compound & space group & functional & remark & net spin moment [μ_B/atom] \\
\hline
rhombohedral MnNiAs & R3m & DFT-r2SCAN & - & 1.36 \\
orthorhombic CaUF$_6$ & Pmma & DFT-r2SCAN & the magnetic order is undecided & 0.25 \\